[HSE] Al3As5B2 (space group Cm, monoclinic), substitutional phosphorus on the arsenic site (P_{As}) (next to 2 Al and 2 B), 1 out of 25 (remark: doubtful: it includes the strain energy of another functional's geometry): substitutional energy = -0.19 eV
[GGA-PBEsol] S5TeZn6 (space group R3, rhombohedral), substitutional selenium on the sulfur site (Se_{S}) (site 3 of 3), 1 out of 20: substitutional energy = 0.36 eV
[r2SCAN+SOC] MgZr3N (space group Pm-3m), Hf substituting for Zr, 1 in 24: substitutional energy = 0.17 eV
[r²SCAN] CaY2Se4 (space group P2/m), P substituting for Se (5-fold site), 1 in 16: substitutional energy = 2.75 eV
[PET-OMat-S (machine-learned potential)] Al8Fe5 (space group I-43m, cubic), substitutional ruthenium on the iron site (Ru_{Fe}) (13-fold site), 1 out of 10: substitutional energy = -0.58 eV
[r2SCAN+D3(BJ)] Se6TaTe2W3 (space group P3m1, trigonal), substitutional arsenic on the selenium site (As_{Se}) (site 6 of 6), 1 out of 18: substitutional energy = 1.43 eV
[r2SCAN+SOC] NiZn3Zr4 (space group P4/mmm, tetragonal), substitutional cadmium on the zinc site (Cd_{Zn}) (site 2 of 2), 1 out of 12 (remark: doubtful: it includes the strain energy of another functional's geometry): substitutional energy = 0.65 eV
[BEEF-vdW] L12 AuCu3 (space group Pm-3m), Ni substituting for Cu, 1 in 24: substitutional energy = 0.14 eV
[SevenNet-0+D3(BJ) (machine-learned potential)] KNa2O3PS (space group Cm, monoclinic), substitutional chlorine on the sulfur site (Cl_{S}), 1 out of 4: substitutional energy = -0.47 eV
[BLYP] NbNi9Si2 (space group P4/mmm, tetragonal), substitutional antimony on the silicon site (Sb_{Si}), 1 out of 8 (remark: doubtful: it includes the strain energy of another functional's geometry): substitutional energy = 1.98 eV
[PET-OMat-S (machine-learned potential)] ordered Ba2SeI0.5Br0.5 (space group P2/m, monoclinic), substitutional sulfur on the selenium site (S_{Se}) (site 2 of 2), 1 out of 8: substitutional energy = -0.11 eV
[HSE] Hg2Zn4SeTe5 (space group Cm), Cd substituting for Hg (next to 2 Se and 2 Te), 1 in 6 (remark: doubtful: it includes the strain energy of another functional's geometry): substitutional energy = -0.75 eV
[SG4] Ge5Sn (space group P-4m2, tetragonal), substitutional phosphorus on the germanium site (P_{Ge}) (site 3 of 6), 1 out of 20: substitutional energy = 0.49 eV
[HSE] NiPd2Sc4Zn (space group R-3m, rhombohedral), substitutional cadmium on the zinc site (Cd_{Zn}), 1 out of 4 (remark: doubtful: it includes the strain energy of another functional's geometry): substitutional energy = 0.31 eV
[HSE] PbZrO3 (space group Imma), Sc substituting for Zr, 1 in 6: substitutional energy = 2.59 eV
[SevenNet-0 (machine-learned potential)] PtZn3 (space group Pm-3m, cubic), substitutional cobalt on the platinum site (Co_{Pt}), 1 out of 8: substitutional energy = 1.10 eV